Computed values

HSE gives the (110) facet of tetragonal RhPt (No. 141) (d_slab = 5.4 Å) (remark: doubtful: it includes the strain energy of another functional's geometry) a specific surface energy of 2.45 J/m^2.
r²SCAN predicts that In substituting for Hg in Rb2NaHgF6 (Fm-3m) (1 in 4) (remark: doubtful: the average over energy may be far from the value at the Fermi level itself, and can even change the other way) has an electronic density of states near the Fermi level (within about 0.4 eV) of 0.390 states/eV per atom.
GGA-PBEsol predicts that Si substituting for Ge in hexagonal MnCoGe (P63/mmc) (1 in 12) has an electronic density of states near the Fermi level (within about 0.4 eV) of 0.787 states/eV per atom, a DOS spin polarization near E_F of -12.35 %, a net spin magnetic moment per cell of 33.74 μ_B and a largest local magnetic moment (spin contribution) of 2.478 μ_B.
HSE predicts that the (10-10) facet of hexagonal ScOsGe (No. 189) (d_slab = 6.0 Å) (remark: doubtful: it includes the strain energy of another functional's geometry) has a specific surface energy of 2.40 J/m^2.